First-principles data

* lanthanum copper fluoride LaCu$_{2}$F$_{6}$ (#12): HISS calculated bandgap 0.0 eV